First-principles data

compound  symmetry  case  method  remark  result
AgHS  Ama2, orthorhombic  (110) facet, 8.6 Å film  HSE12s  -  electron affinity 3.38 eV
ordered Sc2S0.5Te2.5  P-1, triclinic  arsenic incorporated on the tellurium sublattice (site 1 of 3), 1 in 15  r²SCAN  -  lattice constant a 4.015 Å; lattice constant b 8.125 Å; lattice constant c 9.009 Å; mean distance from the doped site to its 4 nearest neighbours 2.669 Å; change in volume per atom -1.038 %
Ni3Fe2Mn5  P4/mmm, tetragonal  (101) facet, 11.2 Å film  MEAM (force field)  -  surface energy 1.78 J/m²
Ti5Si  Cmmm, orthorhombic  (100) facet, 5.9 Å film  r²SCAN  -  surface energy 1.83 J/m²
MnSrP  P4/nmm, tetragonal  chromium incorporated on the manganese sublattice, 1 in 8  r²SCAN  doubtful: the run may have ended in a false, metastable or unconverged electronic or spin state  density of states within about 0.4 eV of the Fermi level 0.508 states/eV per atom; spin polarisation near the Fermi level -28.90 %; largest spin moment on one atom 2.650 μB
Zr2VN2  C2/m  (110) surface, 16.4 Å film  r2SCAN+SOC  -  work function 2.88 eV
PdLiKCl6  P312, trigonal  (11-20) facet, 6.3 Å film  r²SCAN  -  ionization potential 7.42 eV
InCdSbS  R3m, rhombohedral  (11-20) facet, 4.4 Å film  DFT-LDA  -  electron affinity 3.75 eV
BiTe2  C2/m, monoclinic  free-standing 2D crystal, 2 layers  HSE06+D3(BJ)  -  ionization potential 4.83 eV
Ga6Cu4Y  P-6m2, hexagonal  -  r²SCAN  -  density of states within about 0.4 eV of the Fermi level 0.292 states/eV per atom
SrAgVO4  P21/m  Ti substituting for V, 1 in 4  AM05  doubtful: it includes the strain energy of another functional's geometry  substitution energy 0.51 eV
TiBaS4  C2/c, monoclinic  (001) facet, 11.1 Å film  PET-MAD-S 1.6+D3(BJ) (machine-learned potential)  -  surface energy 0.42 J/m²